Computed values

Task: estimate the rev-vdW-DF2//r2SCAN+rVV10 result for the etch step F(g) → F (on the site's own Ge), with none of the surface's bonds parted (the first reaction of F• near the Ge-Ge back bond of (*Ge)2GeF2; once the site has reacted with 1 F2) on Si0.5Ge0.5(100)-2×1 capped with one F per dimer atom (1.22 nm² cell) (remark: not checked against measurements; its electronic state is in doubt; one random arrangement of the alloy).
Answer: ΔE_rxn (separated reactants → product) -3.43 eV

Task: estimate the r2SCAN + dilute-defect thermodynamics with r2SCAN vibrations result for an Al-on-Y antisite defect (Al_Y) in Al2Y (space group Fd-3m, no. 227) (remark: not checked against measurements).
Answer: log10 of the equilibrium defect site fraction (per lattice site) at 400 °C, on-stoichiometry -12.5, log₁₀ of the thermal-equilibrium defect concentration per lattice site at 400 °C for an 0.2 at.% Al excess -2.7 and log₁₀ of the thermal-equilibrium defect concentration per lattice site at 400 °C for an 0.2 at.% Y excess -23.1

Q: What does ωB97M-V/SMD//B3LYP-D4 with no outer waters give for ligand exchange between [TaF4(OH)2]⁻ and HF yielding [TaF5(OH)]⁻ and H2O in aqueous solution (remark: not checked against measurements, and ωB97M-V/SMD's mean absolute error on binding constants is 8.1 log units)?
A: The logarithmic equilibrium constant log K at 25 °C is 7.8 and the ΔrG⦵(25 °C) is -44.8 kJ mol⁻¹.

Q: What does r2SCAN+rVV10 give for polar orthorhombic (Pca21) Hf0.5Zr0.5O2 with Ca on 6.25% of the cation sites and Nb on 12.5% of the cation sites (stress-free, one quasi-random Hf13Zr13Nb4Ca2O64 cell, uniform polarization reversal through the tetragonal structure) (remark: not checked against measurements; the tetragonal structure is no minimum here, so the path may pass by others)?
A: The energy barrier to polarisation reversal, ΔEb is 46.5 meV per formula unit, the end-point energy difference of the switching path (final minus initial) at fixed dopant arrangement is -17.1 meV per formula unit and the ferroelectric polarization Ps along c, half of the total reversal 2P_s is 53.6 μC cm⁻².